Simulation summary

Formula & Symmetry & Functional & Remark & Net magnetic moment [μB/atom] & measured \\
\hline
Ba₆PdPt & P3̄1c & r²SCAN & the magnetic order is undecided & 0.1 & - \\
BiInTa₂O₈ & P1̄ & r²SCAN+rVV10 & - & 0.0 & - \\
Mo₂SiO₈ & P2/c & HSE & - & 0.0 & - \\
Pd₅Pt₂ & C2/m & r²SCAN+rVV10 & - & 0.4 & - \\
CsAsTe₂ & P2₁/c & r²SCAN+rVV10 & - & 0.0 & - \\
LiTi3O6 & Cm & r²SCAN & the magnetic order is undecided & 0.1 & - \\
Mg3Nb2O8 & I41/a & r²SCAN & - & 0.0 & - \\
Zn₂OSe & I4̄2d & HSE & - & 0.0 & - \\
K2UO4 & I4/mmm & r²SCAN & - & 0.0 & - \\
SiSe & P2₁/c & r²SCAN+rVV10 & - & 0.0 & - \\
CrB-type PrNi & - & r²SCAN & 4f moments left out & 0.0 & saturation moment per atom 1.13 μB (bulk magnetization) \\
AgZn2AlSe4 & I-42m & r²SCAN & - & 0.0 & - \\
Fe₆Si₂B & P6̄2m & r²SCAN & - & 1.5 & - \\
Ba₆IrPd₂ & Pnnm & r²SCAN & the magnetic order is undecided & 0.1 & - \\
Rb₃ZrS₃ & C2/m & r²SCAN+rVV10 & - & 0.0 & - \\
MgVO₂ & R3̄m & r²SCAN+U & - & 0.0 & - \\